Calculated properties

At the PBEsol level, the Re_5 cluster supported on bare rutile TiO$_{2}$(110) (before reaction with the surface) (remark: the same calculation in r2SCAN+rVV10 missed its lab check; depends on the slab's thickness) shows an E(heaped or upright) − E(flat-lying) of -1.94 eV.

At the r²SCAN+rVV10 level, a 5-atom Nb cluster on α-cristobalite SiO2(101) with 4.9 single silanols per nm² (unreacted with the surface) (remark: this method missed its lab check; may include a change of the surface itself; rests on an intact structure that is metastable against reacting with the surface; the flat form isn't level) shows an E(heaped or upright) − E(flat-lying) of -1.78 eV.

According to rev-vdW-DF2, a 4-atom W cluster on bare monoclinic WO3(001) (unreacted with the surface) (remark: the same calculation in r2SCAN+rVV10 missed its lab check; may include a change of the surface itself; an atom lies within the surface; rests on an intact structure that is metastable against reacting with the surface) has an E(heaped or upright) − E(flat-lying) of 0.30 eV.

At the r²SCAN+rVV10 level, a 4-atom Re cluster on Co(0001) (unreacted with the surface) (remark: this method missed its lab check; the program warned about an electronic state) shows an E(heaped or upright) − E(flat-lying) of 1.97 eV.

At the rev-vdW-DF2 level, Pt_2 on OH-covered monoclinic HfO$_{2}$(-111) (terminal OH: 2.3 nm⁻², bridging OH: 2.3 nm⁻²) (before reaction with the surface) (remark: the same calculation in r2SCAN+rVV10 missed its lab check; rests on an intact structure that is metastable against reacting with the surface) shows an E(heaped or upright) − E(flat-lying) of 0.58 eV.